Simulation summary

Compound  Symmetry  Case  Method  Remark  MLIP migration energy for vacancy-mediated O diffusion along the most favorable pathway [eV]
NiTeO3  Pnma  ion: O, by: vacancy, directions: 1  a learned potential (on structures that it relaxed and DFT didn't)  here with no correction for the supercell's size  1.07